Simulation summary

When diffusion of the Cu vacancy along the metastable form of the Σ5 (310)[001] symmetric tilt grain boundary in θ-CuAl2 is calculated with DFT (PBEsol) (remark: not checked against measurements; metastable, as the host can rebuild around the defect), the segregation energy from the same defect in bulk CuAl2 (negative if bound) is -0.35 eV.